{"compound": "D022 VAl3", "space_group": "#139", "method": "MN12-SX", "electronic DOS in a window of about ±0.4 eV centered on the Fermi energy [states/eV per atom]": 0.187}
{"compound": "Li3LuBr6", "space_group": "C2", "method": "HISS", "calculated largest eigenvalue gap in the neighborhood of the Fermi level [eV]": 6.419, "calculated ε(lowest unoccupied) − ε(highest occupied) [eV]": 6.419}
{"compound": "Hf5Si3", "space_group": "#193", "system": "Lu_Hf (8-fold site), substituted fraction x = 1/20", "method": "PBEsol", "electronic DOS in a window of about ±0.4 eV centered on the Fermi energy [states/eV per atom]": 0.489}
{"compound": "SrMg2PtIn", "space_group": "#107", "method": "PBEsol", "electronic DOS in a window of about ±0.4 eV centered on the Fermi energy [states/eV per atom]": 0.525}
{"compound": "MgCd3S3Se", "space_group": "#6", "system": "V_Cd⁰ (site 2 of 3), 32-atom host supercell", "method": "DD-RSH-CAM", "calculated largest eigenvalue gap in the neighborhood of the Fermi level [eV]": 2.807, "calculated ε(lowest unoccupied) − ε(highest occupied) [eV]": 2.807}
{"compound": "Zn2Ge2P3As", "space_group": "#5", "method": "PBEsol", "ΔEf [eV per atom]": -0.2}
{"compound": "Hf2Mo2C3", "space_group": "#12", "system": "(110) slab, 9.0 Å thin film", "method": "PBEsol", "electronic DOS in a window of about ±0.2 eV centered on the Fermi energy [states/eV per atom]": 0.502}
{"compound": "Sr2Ag3GaSn4", "space_group": "P-4m2", "method": "r2SCAN", "remark": "doubtful", "electronic DOS in a window of about ±0.4 eV centered on the Fermi energy [states/eV per atom]": 0.263}